As2O3 (Pc) by r²SCAN+rVV10 => calculated band gap 4.0 eV [observed: As2O3 (phase not stated): band gap = 4.0 eV]
CdCaSbBr (P-3m1, No. 164) by derived from a calculation of effective masses (r²SCAN on HSE06+D3's structure, without spin-orbit coupling) => mean electron mass within the layers in r2SCAN 0.27 mₑ